First-principles data

Task: estimate the r2SCAN result for Cs2RhF5 in P4/mmm, #123.
Answer: mean atomic volume 21.9 Å^3/atom

Q: What does vdW-DF-cx give for Cs2LaBiS4 in P2/m, #10?
A: The E_f is -1.59 eV/atom.

Task: estimate the PBEsol result for AgIBr6 in Fm-3m.
Answer: lowest q = 0 optical phonon frequency ν_opt (minus sign if imaginary) -32.75 cm⁻¹

Task: estimate the r2SCAN+SOC result for MgYZn4 in Immm.
Answer: calculated VBM–CBM gap 0.00 eV

Q: What does HISS give for Fr5CuO2Te in P4/mmm (-1% biaxial strain in the (110) plane)?
A: The calculated Eg (direct) is 1.963 eV.

Q: What does evGW0@PBEsol give for Sr2NH in P-3m1 (on the lattice of Ba2NH)?
A: The calculated Eg (direct) is 2.821 eV.

Q: What does vdW-DF2 give for LiSc2NbO6 in R3, #146 (remark: doubtful)?
A: The electron effective mass is 2.45 m_e.

Task: estimate the PET-MAD-S 1.6 (machine-learned potential) result for CoIrGe2 in Pmn21.
Answer: mean atomic volume 14.4 Å^3/atom

Task: estimate the SCAN+rVV10 result for AuBO2 in I-42d, #122.
Answer: mean atomic volume 9.4 Å^3/atom

Q: What does LDA give for YPdP in F-43m?
A: The K0 is 128 GPa.

Task: estimate the PBEsol result for CuIn2PSe2 in I-4m2, #119 (under 2 GPa).
Answer: mean atomic volume 23.8 Å^3/atom

Q: What does HISS give for ThGeSe in I4/mmm?
A: The mean atomic volume is 23.9 Å^3/atom.

Q: What does PET-OMat-S (machine-learned potential) give for GaBNP in Pmc21?
A: The E_f is -0.34 eV/atom.

Task: estimate the PBEsol result for Zr3NbZn2 in P4/mmm, #123.
Answer: ρ0λ within the basal plane 8.476 10⁻¹⁶ Ω m², ρλ along the c-axis 20.76 10⁻¹⁶ Ω m², Poisson's ratio (Hill) 0.341, longitudinal sound velocity vl (polycrystalline) 4.818 km/s, speed of sound (shear waves, polycrystal) 2.366 km/s and Debye temperature ΘD from the average sound velocity 299.1 K

Task: estimate the LDA result for Cu2CdGeS2Te2 in Fmm2 (remark: doubtful: it includes the strain energy of another functional's geometry).
Answer: E_f -0.20 eV/atom

Task: estimate the DD-r2SCANH result for BaSr2ZnSi2O8 in P-3m1, #164 ((11-20) biaxial strain, ε∥ = -2.25%, ε⊥ = 0).
Answer: calculated Eg (direct) 8.542 eV

Task: estimate the HSE06 result for Ti2ZrNi in P4/mmm, #123 (fixed Ti2NbNi cell).
Answer: calculated VBM–CBM gap 0.00 eV

Task: estimate the MACE-MPA-0 (machine-learned potential) result for In3AlN3P in P3m1 (remark: without LO-TO splitting).
Answer: top zone-centre optical mode 663 cm⁻¹

Task: estimate the PBEsol result for SnSi3C6 in Cm, #8 (under 10 GPa) (remark: without LO-TO splitting).
Answer: top zone-centre optical mode 1114 cm⁻¹

Q: What does PBEsol give for Al3As2Sb in Imm2?
A: The speed of sound (shear waves, polycrystal) is 3.000 km/s and the Debye temperature ΘD from the average sound velocity is 340.3 K.

Q: What does MS2 give for Ti2AlCu in P4/mmm, #123 (remark: doubtful: it includes the strain energy of another functional's geometry)?
A: The E_f is -0.24 eV/atom.

Task: estimate the SCAN+rVV10 result for ScZn2SbSO5 in P1, #1.
Answer: harmonic mean of the directional hole effective masses 1.291 m_e

Task: estimate the SCAN result for FeCoNi2 in P4/mmm, #123.
Answer: mean density of states in a window of roughly ±0.2 eV centred on EF 0.519 states/eV per atom, average band velocity magnitude at EF 4.469 10⁵ m/s, electron spin polarization in an energy window around EF -46.12 % and maximum atom-resolved spin moment 2.997 μB

Task: estimate the PBEsol result for Sn2Ge3SiN8 in R3m, #160 (ε_[0001] = +0.75%, uniaxial) (remark: without LO-TO splitting).
Answer: top zone-centre optical mode 868 cm⁻¹